Simulation summary

antiperovskite Y3TlC by SCAN -> volume 23.4 Å³/atom
tetragonal tin lead germanide (Sn2Pb3Ge5) (I-4m2) by GGA-PBE -> volume 32.4 Å³/atom